compound  symmetry  case  method  remark  result
tetragonal Hf2TiP2O  No. 139  -  SevenNet-0 (machine-learned potential)  -  G_VRH 60.85 GPa; modulus of elasticity (Hill average) 160.3 GPa; elastic stiffness c11 229.4 GPa; elastic stiffness c12 156.4 GPa; elastic stiffness c13 73.81 GPa; elastic stiffness c33 253.7 GPa
SnGe  F-43m  -1.5% biaxial strain in the (001) plane  RPBE  -  mean density of states in a window of roughly ±0.2 eV centred on EF 0.057 states/eV per atom; strain energy 3.169 meV per atom; average in-plane stress (tensile positive) -1.132 GPa
tetragonal BaSrZr2O6  No. 123  +3.6% biaxial (001) strain at constant perpendicular cell length  DFT-r2SCAN  -  calculated Eg (direct) 3.837 eV
trigonal MgGe2ZrO5  No. 156  +1.5% biaxial (0001) strain at constant perpendicular cell length  rVV10  -  calculated Eg 0.84 eV
tetragonal Sr2TiRuO6  No. 87  -  DFT-r2SCAN  -  spin polarization around the Fermi energy -100 %; largest local magnetic moment (spin contribution) 1.439 Bohr magnetons
tetragonal Pb3SnTi2O9  No. 99  -  SevenNet-l3i5 (machine-learned potential)  without LO-TO splitting  highest-frequency Γ mode without LO–TO splitting 884 cm^-1
orthorhombic Mn2FeCo3Ni6  No. 25  -0.8% (001) biaxial strain  DFT-PBE  -  net spin moment 1.39 μB per atom
orthorhombic Cr2ZrTiN4  No. 25  [010] axis strained uniaxially by +1%  DFT-PBEsol  -  maximum first-shell N–neighbour separation r_max 2.203 Å; average transverse strain -0.158 %